Calculated properties

noncrystalline SiO2 with a mixed termination of Me3SiO (2.1 per nm²) and OH (2.1 per nm²), etch step (*O)3Si(OH) + H2O(g) → (*O)2Si(OH)2 + *OH (H2O breaking the Si-O back bond), initial coordination shell of the reacting Si: 4 O at 1.60, 1.61, 1.62 and 1.65 Å, scissile bond 1.65 Å, supercell area 1.45 nm²
functional: HSE06-D3(BJ)//r2SCAN+rVV10
remark: r2SCAN+rVV10 missed its lab check on barriers; a higher saddle may lie on the way; one patch of a glass that a learned potential made; one site of one small amorphous model
activation barrier (from the adsorbed state): 1.57 eV
transition-state energy (relative to the separated reactants): 1.09 eV
reverse barrier: 1.13 eV

one In atom filling a monovacancy 1.5 Å beneath the W(100) surface
functional: BEEF-vdW on rescaled rev-vdW-DF2 geometries
remark: the same calculation in rev-vdW-DF2 missed its lab check on pure metals
substitution energy (In taken from gaseous InH3 minus 3/2 H2, W returned to solid W): -0.50 eV
segregation energy (from the like site 4.6 Å deep, negative if this site is favored): -0.88 eV

Si, substitutional tellurium impurity, charge state +1, 1 unpaired electron, free-carrier scattering neglected, defect concentration 1 × 10²⁰ cm⁻³
functional: r2SCAN + T-matrix and Boltzmann transport
remark: this method missed its lab check on dopants that give free carriers; leaves out scattering by the defect's spin or reorientation; sensitive to a small gap between the defect's levels
mean phonon-defect scattering rate from the mass change alone (1 THz): 0.40 ns⁻¹
mean phonon-defect scattering rate from the mass change alone (1.5 THz): 2.8 ns⁻¹
mean phonon-defect scattering rate from the mass change alone (2 THz): 17 ns⁻¹
mean phonon-defect scattering rate from the mass change alone (3 THz): 330 ns⁻¹
mean phonon-defect scattering rate from the mass change alone (4 THz): 88 ns⁻¹
mean phonon-defect scattering rate from the mass change alone (6 THz): 63 ns⁻¹

a-InGaZnO4 at a low density of 5.24 g/cm³, O atom (bonded to 3 In and 1 Ga at 1.85 to 2.64 Å), pristine structure from quench run 4
functional: HSE06 on r2SCAN geometries
remark: such values missed their lab check; a learned potential made the glass; the sign means little, as η is near 1
quadrupole coupling C_Q of ¹⁷O: 3.12 MHz

hydroxylated anatase TiO2(001), with 4.7 terminal OH per nm², etch step HCl(g) → Cl (on 1 Ti) + H (on 1 O) (HCl splitting its H-Cl bond, starting over Ti and O), lateral cell area of 1.28 nm²
functional: transition-state theory on r2SCAN+rVV10
remark: not checked against measurements
log10 of the rate of crossing the barrier in s⁻¹ (from the gas at 1 Torr, per free site, 25 °C): 4.8
log10 of the rate of crossing the barrier in s⁻¹ (from the gas at 1 Torr, per free site, 250 °C): 4.0
log10 of the rate of crossing the barrier in s⁻¹ (from the gas at 1 Torr, per free site, 600 °C): 3.7
log10 of the rate constant of crossing the barrier in s⁻¹ (from the adsorbed state, 25 °C): 9.9
log10 of the rate constant of crossing the barrier in s⁻¹ (from the adsorbed state, 250 °C): 10.8
log10 of the rate constant of crossing the barrier in s⁻¹ (from the adsorbed state, 600 °C): 11.3

a-InGaZnO (In:Ga:Zn = 1:2:1), O atom (bonded to 2 Ga and 2 Zn; 3.03 Å from the defect) at an O vacancy (charge 0; the missing O was bonded to 3 Ga; nearest metals Ga at 1.6 Å, Ga at 1.6 Å, Ga at 2.4 Å, Ga at 3.2 Å and Zn at 3.4 Å)
functional: HSE06 on r2SCAN geometries
remark: such values missed their lab check; a learned potential made the glass
quadrupole coupling C_Q of ¹⁷O: 2.94 MHz

gaseous Si(nPr)(OMe)3⁺, doublet, cation of: trimethoxy(propyl)silane
functional: ωB97X-D3(BJ)
zero-point energy: 6.054 eV

amorphous In-Zn mixed oxide with a molar In-to-Zn ratio of 1:3, Zn atom (neighbours O at 1.93, 1.95 and 1.97 Å; H at 1.61 Å; nearest metal Zn at 2.60 Å; 1.61 Å from the defect) at interstitial H (charge -1; as H on metal; nearest metals Zn at 1.6 Å, Zn at 1.9 Å, In at 2.7 Å, Zn at 2.9 Å and Zn at 2.9 Å)
functional: r2SCAN meta-GGA
remark: such values missed their lab check; a learned potential made the glass; usually not the lowest form at this charge; includes a lasting rearrangement of the glass
quadrupole coupling C_Q of ⁶⁷Zn: 17.5 MHz
field-gradient asymmetry η: 0.48

one Al atom on free-standing pristine monolayer 1T-TiS2
functional: RPBE on r2SCAN+rVV10 geometries
remark: the same calculation in r2SCAN+rVV10 missed its lab check
binding energy (at its deepest site, against the free atom, positive if bound): 2.95 eV
energy relative to the free atom (at the transition state for passing through): -1.05 eV

non-crystalline Si3N4 with 4.3 surface NH2 and 4.3 surface NH per square nanometer, tetrakis(dimethylamido)titanium adsorbed on a full inhibitor layer of acetylacetone (enol) (bound by Hacac + NH2* → C5H7O2* + NH3; 3.4 per nm²), lateral cell area: 1.16 nm²
functional: HSE06-D3(BJ)//r2SCAN+rVV10
remark: not checked against measurements; one patch of a glass that a learned potential made; the slab has a lower form
molecular adsorption energy (negative if bound): -0.75 eV

clean (111) facet of Cu, reaction HfCl4 → HfCl3* + Cl* at a full inhibitor layer of pivalic acid (bound by tBuCOOH → C5H9O2* + ½ H2; 3.4 per nm²), 1.48 nm² supercell, gas pressure 10 Pa
functional: transition-state theory on optB88-vdW//r2SCAN+rVV10
remark: not checked against measurements; from a constrained structure, not a true saddle; the inhibitors move aside, over an unknown barrier; the top may be a constrained point on the way into the layer; with estimated vibrations
Arrhenius activation energy of the reaction from the adsorbed state (250 °C): 1.27 eV
log10 of the rate constant of the reaction from the adsorbed state in s⁻¹ (250 °C): -0.2
log10 of the reverse rate constant in s⁻¹ (250 °C): -6.6
log10 of the reaction probability per collision (250 °C): -13.3

uncovered (111) face of rhodium, Co atom (in C10H10Co2O4; bonded to 4 C and H, and to 2 Rh of the surface) of reacted dicobalt hexacarbonyl tert-butylacetylene (split into C10H10Co2O4 (on Rh) and 2 × CO (on Rh)), 1.01 nm⁻² coverage
functional: PBEsol ΔSCF on r2SCAN+rVV10 geometries
remark: its lab check passed, but had no case like this; its calibration, in a metal, may not carry over; other products may be lower; less sure for a transition metal in a compound
core-level Co 2p3/2 binding energy (from the Fermi level, calibrated to one measured line): 778.93 eV